SrPb₂Te₃ (space group P3̄m1, #164) | HSE06 | computed band gap 1.72 eV
Sc₃InGa₂Al₄N₁₀ (space group C2, #5) | HSE06 | computed band gap 3.77 eV